We ran optB88-vdW on the (101) surface of MgV2Rh3 in P4/mmm (10.9 Å film) (remark: doubtful: it includes the strain energy of another functional's geometry) and found that its surface energy is 2.11 J/m².

When a BiInSe3(100) slab in Pnma, no. 62 (14.7 Å thin film) is calculated with DFT-r2SCAN, the surface energy is 0.38 J/m².

When a Fe7Si(100) slab in I4/mmm, no. 139 (9.8 Å thin film) is calculated with DFT-r2SCAN (remark: doubtful: it includes the strain energy of another functional's geometry), the surface energy is 2.32 J/m².

When the (110) surface of V3Mo2Ru in P4/mmm (8.5 Å film) is calculated with PET-OMat-S (machine-learned potential), the surface energy is 2.68 J/m².

When a MgPt5Zn4(101) slab in P4/mmm, no. 123 (8.5 Å thin film) is calculated with r2SCAN+SOC (remark: doubtful: it includes the strain energy of another functional's geometry), the surface energy is 1.84 J/m².

When the (010) surface of Zr8N2O in C2/m (3.8 Å film) is calculated with DFT-r2SCAN, the surface energy is 2.13 J/m².

When the (010) surface of Ru5Pt2 in Immm (3.8 Å film) is calculated with DFT-HSE06 (remark: doubtful: it includes the strain energy of another functional's geometry), the surface energy is 2.86 J/m².

We ran r2SCAN+D3(BJ) on a MgYCuP2(11-20) slab in P3m1, no. 156 (12.0 Å thin film) and found that its surface energy is 1.38 J/m².

We ran DFT-PBEsol on a fcc Pd(311) slab (3.5 Å thin film) and found that its surface energy is 1.94 J/m². Measurements on Pd (fcc, Fm-3m) find a mean surface energy of 2.1 J/m².

When the (100) surface of TaWMo4 in Cmmm (8.9 Å film) is calculated with DFT-r2SCAN, the surface energy is 3.09 J/m².

We ran DFT-PBEsol on the (101) surface of LaNbO4 in I41/a (4.9 Å film) and found that its surface energy is 0.86 J/m².

When a CoNiCu6(11-20) slab in P3m1, no. 156 (6.2 Å thin film) is calculated with DFT-HSE06 (remark: doubtful: it includes the strain energy of another functional's geometry), the surface energy is 1.54 J/m².

We ran MACE-MPA-0+D3(BJ) (machine-learned potential) on a LiTiSi2O6 clinopyroxene(110) slab in C2/c, no. 15 (12.6 Å thin film) and found that its surface energy is 0.89 J/m².

When an YScAsTe(11-20) slab in R3m, no. 160 (6.0 Å thin film) is calculated with HSEsol (remark: doubtful: it includes the strain energy of another functional's geometry), the surface energy is 1.16 J/m².

When a Cu2HgGeSe2Te2(110) slab in Fmm2, no. 42 (11.9 Å thin film) is calculated with DFT-PBEsol, the surface energy is 0.45 J/m².

When the (100) surface of YCo2Ga2 in I4/mmm (6.0 Å film) is calculated with MACE-MPA-0 (machine-learned potential), the surface energy is 1.60 J/m².